DFT results

| compound | symmetry | system | theory | remark | result |
|---|---|---|---|---|---|
| (010) ScHfAu4 surface | C2/m | film 7.0 angstroms in thickness | HSE06 | - | work function 3.96 eV |
| TiRuAgAl | I-4m2 | - | PBEsol | without LO-TO splitting | highest-frequency Γ mode without LO–TO splitting 323 1/cm |
| In3GaTe4 | R-3m | - | PET-MAD-S 1.6 (machine-learned potential) | - | lowest optical-branch frequency at the BZ center (negative for an imaginary mode) 45.61 1/cm |
| CsRb3Ca2H8 | Amm2 | - | WC | doubtful: it includes the strain energy of another functional's geometry | mixing enthalpy with respect to I4/mmm Cs2CaH4 and I4/mmm Rb2CaH4 2.213 meV per atom |
| ScZrSi | P4/nmm | neutral O in an interstitial position (O_{i}), supercell of 24 atoms | HISS | - | D(E) averaged from about 0.4 eV below to about 0.4 eV above EF 0.406 states/eV per atom |
| Sc3Ti5N8 | R-3m | neutral Ti antisite on the Sc site (Ti_{Sc}), supercell of 32 atoms | r²SCAN+rVV10 | - | D(E) averaged from about 0.4 eV below to about 0.4 eV above EF 0.367 states/eV per atom |
| delta′-Ti2N | - | S at the N position (S_{N}), 1-in-10 replacement | r²SCAN | - | cell parameter a 4.185 Å; c lattice constant 8.913 Å; average distance from the impurity site to the 6 nearest atoms 2.248 Å; change in cell volume per atom 3.462 % |
| Ca2La2AlGaS8 | Pm | - | PBEsol | - | formation energy from the elements -1.70 eV per atom |
| CrAl12 | Im-3 | - | r²SCAN | - | D(E) averaged from about 0.4 eV below to about 0.4 eV above EF 0.370 states/eV per atom |
| AuSb2S2 | P-1 | Cd at the Au position (Cd_{Au}), 1-in-6 replacement | rVV10 | - | cell parameter a 4.070 Å; unit cell dimension b 7.329 Å; c lattice constant 9.060 Å; average distance from the impurity site to the 6 nearest atoms 2.940 Å; change in cell volume per atom 1.619 % |
| Mg4IrNiIn2 | P-6m2 | Cd at the Mg position (Cd_{Mg}) (next to 3 In, 3 Ir, 4 Mg and 1 Ni), 1-in-16 replacement | HSE06 | doubtful: it includes the strain energy of another functional's geometry | substitution energy E_sub 0.24 eV |
| BaSrZrMnO6 | F-43m | - | r²SCAN+SOC | not the ground state | net magnetization 0.30 Bohr magnetons per atom |